First-principles data

| Crystal | Symmetry | Case | Method | Remark | Result |
|---|---|---|---|---|---|
| gas-phase dissociation NbF5(PH3)⁺ (in loosely held pieces) → NbF5 + PH3⁺ | - | - | ωB97M-V//ωB97X-D3(BJ) | not checked against measurements; DFT may falsely share the charge between the ion's pieces | energy of dissociation at 0 K 0.58 eV |
| the reaction Ru(C6H6)(chd)* → Ru(C6H6)* + chd* on Ru(0001) | - | chd: 1,3-cyclohexadiene | r2SCAN+rVV10//rev-vdW-DF2 | this method puts whole depositions too far uphill | ΔE of reaction with adsorbates at infinite separation -2.45 eV |
| reaction TiNF₃* + H* → TiNF₂* + HF* on the N/Ti-terminated TiN(100) surface | - | - | harmonic transition-state theory on RPBE//rev-vdW-DF2 | freeing the products takes more than this barrier; a reactant or product has no intact minimum | log10(kf/s⁻¹) at 200 °C, per site at unit coverages -2.5; log10(kf/s⁻¹) at 300 °C, per site at unit coverages 0.3; log10(kf/s⁻¹) at 400 °C, per site at unit coverages 2.3 |
| amorphous InGaZnO4 | - | O atom (bonded to 1 In, 1 Ga and 1 Zn; 3.02 Å from the defect) at an O vacancy holding one H (charge +1; as H on metal; the missing O was bonded to 2 In and 2 Zn; nearest metals In at 2.0 Å, Zn at 2.2 Å, Zn at 2.2 Å, In at 2.6 Å and Zn at 3.2 Å) | HSE06 on r2SCAN geometries | such values missed their lab check; a learned potential made the glass | ¹⁷O QCC (C_Q) 3.50 MHz |
| amorphous Si₃N₄ with 4.3×10¹⁴ cm⁻² NH₂ and 4.3×10¹⁴ cm⁻² NH | - | MoO2Cl2 adsorbed on a full inhibitor layer of hexafluoroacetylacetone (enol) (bound by Hhfac + NH2* → C5HO2F6* + NH3; 1.7 per nm²), less one molecule per cell,, 1.16 nm² supercell | transition-state theory on HSE06-D3(BJ)//r2SCAN+rVV10 | not checked against measurements; one patch of a glass that a learned potential made; the slab has a lower form; with estimated vibrations | Arrhenius activation energy of molecular desorption at 400 °C 1.23 eV; log10 of the molecular desorption rate constant in s⁻¹ at 250 °C 5.4; log10 of the molecular desorption rate constant in s⁻¹ at 400 °C 8.1; log10 of the molecular desorption rate constant in s⁻¹ at 550 °C 9.7 |
| cubic HfN | No. 225 | Co diffusion via vacancies, N sublattice, paired with V_N, rich limits at the elemental references or the onset of spontaneous vacancy formation, other compounds not considered | optB86b-vdW on r2SCAN geometries | the same calculation in r2SCAN missed its lab check; diffusion in real samples may be far faster | diffusion activation energy at the equilibrium vacancy concentration under Hf-rich conditions 2.86 eV; diffusion activation energy at the equilibrium vacancy concentration under N-rich conditions 4.52 eV |
| gaseous Mo(CO)3 | - | name: tricarbonylmolybdenum | r2SCAN-D4//ωB97X-D3(BJ) | - | IE_v 8.34 eV; ionization energy (adiabatic) 8.21 eV |
| SiH3N(CH3)2 adsorbed on Si-terminated Mo3Si(110) | - | - | optB88-vdW//rev-vdW-DF2 | the same calculation in rev-vdW-DF2 missed its lab check on binding energies | adsorption free energy in the harmonic approximation at 200 °C and 10 Pa -0.62 eV; adsorption free energy in the harmonic approximation at 300 °C and 10 Pa -0.32 eV; adsorption free energy in the harmonic approximation at 400 °C and 10 Pa -0.02 eV |